Computed values

Formula & Space group & Case & Method & cRPA Hubbard U for the frontier d bands [eV] & Hund's exchange J$_H$ of the frontier d bands from constrained RPA [eV] & U/W (cRPA, frontier d bands) & Interionic electron-transfer cost normalised to the hopping-induced spread of the orbitals \\
\hline
rock-salt MnO & Fm-3m & bands: r2scan & constrained RPA (on r2SCAN's bands without spin) & 5.5 & 0.57 & 1.12 & 2.29 \\